First-principles data

formula; system; theory; remark; result
amorphous phase of In-Ga-Zn-O with 2:3:1 cation stoichiometry; "O atom (neighbours Ga at 1.85 Å (which has 4 O), In at 2.19 Å (6 O), In at 2.43 Å (5 O), In at 2.50 Å (6 O); 2.85 Å from the defect) at interstitial H (charge -1; as H on metal; nearest metals In at 1.7 Å, In at 3.0 Å, Ga at 3.1 Å, Ga at 3.3 Å and Ga at 3.6 Å)"; r2SCAN ΔSCF; "not checked against measurements; a learned potential made the glass; usually not the lowest form at this charge; without the cell's charged background, about 0.2 eV higher per unit of positive charge"; O 1s core-level binding energy shift relative to the O average in the defect-free film -0.30 eV
amorphous HfO₂ on an amorphous InGa₃Zn₂O₈ substrate; "O atom (bonded to 1 H at 0.97 Å, 1 Zn at 2.00 Å, 1 In at 2.13 Å and 1 Hf at 2.37 Å; bonded to the added H; 0.1 Å into the amorphous InGa3Zn2O8 from the interface) at a Ga vacancy with added 3 H (charge +3; spin moment 1 μB; 2.4 Å into the amorphous InGa3Zn2O8 from the interface) in a stack"; r2SCAN ΔSCF on HSE06 geometries; "atoms' shifts narrowly missed their lab check; one small model of the interface; the mean of any spin-split line; includes a wider rearrangement of the stack; an unsure alignment; atoms move off their sites"; core-level shift (CLS) of O 1s from its mean binding energy inside the pristine (defect-free) amorphous InGa₃Zn₂O₈ 1.99 eV
HfO₂/SiO₂ bilayer on (110) silicon; "O atom (bonded to 1 Si at 1.62 Å and 1 Hf at 1.95 Å with an angle of 144°; 4.9 Å from the defect's centre; 2.0 Å into the amorphous SiO2 from the SiO2/HfO2 interface nearest the channel's upper face) at an O vacancy (charge 0; 0.6 Å into the amorphous SiO2 from the SiO2/HfO2 interface nearest the channel's upper face) in a stack"; HSE06 ΔSCF; "atoms' shifts narrowly missed their lab check; one small model of the interface"; O 1s core-level shift relative to the same atom in the defect-free structure -0.10 eV
GaN(0001) with an overlayer of Al₂O₃; "O atom (bonded to 1 H at 0.97 Å and 2 Al at 1.81 to 2.01 Å; bonded to the added H; 2.9 Å into the amorphous Al2O3 from the interface at the Ga face (0001) of GaN) at interstitial H (charge +1; 2.6 Å into the amorphous Al2O3 from the interface at the Ga face (0001) of GaN) in a stack"; r2SCAN ΔSCF on HSE06 geometries; "atoms' shifts narrowly missed their lab check; one small model of the interface; the glass has partly ordered"; core-level shift (CLS) of O 1s from its mean binding energy inside the pristine (defect-free) amorphous Al₂O₃ 1.93 eV